Simulation summary

CaPbS2 [No. 141] by DFT (r2SCAN) → high-frequency dielectric constant ε_∞ (r2SCAN) 8.38